Calculated properties

N2TaV (P-3m1)
functional: DFT-PBE
V/N: 10 Å³ per atom

CN3Ti4 (R-3m)
functional: DFT-PBEsol
lattice parameter a: 2.990 Å
cell parameter along the c axis: 29.31 Å
density: 5.391 g/cm^3
average nearest-neighbor distance: 2.108 Å
smallest first-neighbour distance of titanium: 2.104 Å
longest Ti–neighbour distance in the first coordination sphere: 2.134 Å